Computed values

At the ωB97M-V//ωB97X-D3(BJ) level, the gas-phase dissociative ionization e⁻ + SiH2(NHMe2) → SiH2 + HNMe2⁺ + 2 e⁻ (remark: not checked against measurements) shows a thermochemical threshold energy at 0 K of 9.57 eV.

According to ωB97M-V//ωB97X-D3(BJ), e + MoOI2 → O + MoI2+ + 2e (dissociative ionization, gas phase) (remark: not checked against measurements) has a thermochemical threshold energy at 0 K of 14.75 eV.

At the PBE0-D3(BJ)//ωB97X-D3(BJ) level, the gas-phase dissociative ionization e⁻ + SnEt2Cl2 → SnEtCl2 + C2H5⁺ + 2 e⁻ (remark: not checked against measurements) shows a thermochemical threshold energy at 0 K of 10.73 eV.

At the CCSD(T)//ωB97X-D3(BJ) level, the gas-phase DEA reaction e⁻ + SeO → Se⁻ + O (remark: not checked against measurements) shows a thermochemical threshold energy at 0 K of 2.33 eV.

According to PBE0-D3(BJ)//ωB97X-D3(BJ), neutral loss of CO on electron ionization of gaseous RuF(CO)4 (products: RuF(CO)3⁺ + CO + 2 e⁻) (remark: not checked against measurements) has a thermochemical threshold energy at 0 K of 9.16 eV.

According to B2GP-PLYP-D3(BJ)//ωB97X-D3(BJ), the gas-phase dissociative ionization e⁻ + HfMeCl2 → HfMeCl + Cl⁺ + 2 e⁻ (remark: not checked against measurements) has a thermochemical threshold energy at 0 K of 18.18 eV.

At the B2GP-PLYP-D3(BJ)//ωB97X-D3(BJ) level, the gas-phase dissociative electron attachment e⁻ + Zr(NHMe)(OMe)3 → Zr(OMe)3⁻ + NHMe (remark: not checked against measurements) shows a thermochemical threshold energy at 0 K of 3.60 eV.

At the B2GP-PLYP-D3(BJ)//ωB97X-D3(BJ) level, the gas-phase DEA reaction HCO + e⁻ → CH + O⁻ (remark: not checked against measurements) shows a thermochemical threshold energy at 0 K of 6.87 eV.

According to ωB97M-V//ωB97X-D3(BJ), the gas-phase dissociative ionization e⁻ + 1-C6H12 → CH3CH2CH2CHCHCH2 + H⁺ + 2 e⁻ (parent molecule: 1-hexene) has a thermochemical threshold energy at 0 K of 17.02 eV.

At the PBE0-D3(BJ)//ωB97X-D3(BJ) level, the gas-phase dissociative electron attachment e⁻ + CH2Ph → Ph⁻ + CH2 (parent molecule: benzyl radical) (remark: not checked against measurements) shows a thermochemical threshold energy at 0 K of 4.34 eV.

According to PBE0-D3(BJ)//ωB97X-D3(BJ), the PF3⁺ + Cr(PF3)2 + 2e⁻ fragmentation channel of gas-phase Cr(PF3)3 under electron impact (remark: not checked against measurements; a ground state's spin is unsure) has a thermochemical threshold energy at 0 K of 12.35 eV.

According to B2GP-PLYP-D3(BJ)//ωB97X-D3(BJ), dissociative electron attachment to gas-phase MnI(CO)5 producing MnI(CO)4⁻ and CO (remark: not checked against measurements; spin-contaminated) has a thermochemical threshold energy at 0 K of -0.69 eV.